Simulation summary

[DFT-r2SCAN] NbWRuNi₅ intermetallic (#25), -3% biaxial strain parallel to (001), zero out-of-plane strain: mean nearest-neighbour (NN) spacing = 2.504 Å, shortest bond length from Ni to its first coordination sphere = 2.466 Å, first-shell Ni bond distance (max.) = 2.617 Å
[MACE-MPA-0 (machine-learned potential)] Li2InBiCl6 (R-3): average volume per atom = 30 Å^3/atom
[DFT-r2SCAN] Al7Sb5As2 (R3m): electron band mass = 0.22 mₑ
[MACE-MPA-0 (machine-learned potential)] RbNaZn₃O₄ (rubidium sodium zinc oxide) (#8): formation energy from the elements = -1.5 eV atom⁻¹
[optB88-vdW] LiZrRhPb intermetallic (#216): average volume per atom = 18 Å^3/atom
[PET-OMAD-S (machine-learned potential)] La₂InO₂ (lanthanum indium oxide) (#139), (001)-plane biaxial strain: +1.6%: total energy per atom referenced to zero strain = 4.897 meV/atom, mean biaxial stress (tension positive) = 1.844 GPa
[DFT-r2SCAN] MgZn2O3 (P-3m1): a-axis lattice constant = 3.006 Å, unit cell dimension c = 14.73 Å, crystal density = 5.850 g/cm^3, mean nearest-neighbour (NN) spacing = 2.120 Å
[DFT-r2SCAN] Sr₂CaMgCl₈ (strontium calcium magnesium chloride) (#47): energy relative to the Immm ordering = 11.50 meV/atom
[r2SCAN+SOC] Ta4Pd (I4/m), at 7.5 GPa: mean density of states in a window of roughly ±0.2 eV centred on EF = 0.830 states/eV per atom
[PET-OMAD-S (machine-learned potential)] CaPb₂S₃ (calcium lead sulfide) (#139): B0 = 54 GPa
[DFT-HSE06] Pb5ZnSe6 (C2/m): average volume per atom = 28 Å^3/atom
[DFT-r2SCAN] NaCu₂LaP₂ (sodium copper lanthanum phosphide) (#164): mean density of states in a window of roughly ±0.2 eV centred on EF = 0.109 states/eV per atom
[DFT-PBEsol] Ga2 Li2 S3 Te1 (#5): calculated band gap = 2.5 eV
[BEEF-vdW] Sc₃IrRhPb intermetallic (#139), I4/mmm ordering, 80% unlike pairs (remark: doubtful: it includes the strain energy of another functional's geometry): formation energy from the elements = -0.8 eV atom⁻¹
[DFT (LDA)] SrAg2Pt (Cmcm): average volume per atom = 21 Å^3/atom
[PET-MAD-S 1.6 (machine-learned potential)] Cs₂Ag₂HfS₄ (cesium silver hafnium sulfide) (#21) (remark: without LO-TO splitting): highest optical phonon frequency at Γ = 360 cm^-1